[r2SCAN] Ruddlesden–Popper KLaTiO4, at 300 K: 50% quantile of the κL-weighted phonon frequency distribution = 67 1/cm, 90% quantile of the κL-weighted phonon frequency distribution = 374 1/cm
[r2SCAN+rVV10] RbKCd2P2 (P-3m1), at 300 K: 50% quantile of the κL-weighted phonon frequency distribution = 58 1/cm, 90% quantile of the κL-weighted phonon frequency distribution = 131 1/cm
[r2SCAN+rVV10] ZnGaSnSb3 (Imm2), at 300 K: 50% quantile of the κL-weighted phonon frequency distribution = 37 1/cm, 90% quantile of the κL-weighted phonon frequency distribution = 74 1/cm
[r2SCAN] BaTb2ZnO5 (Pnma), at 600 K: 50% quantile of the κL-weighted phonon frequency distribution = 50 1/cm, 90% quantile of the κL-weighted phonon frequency distribution = 181 1/cm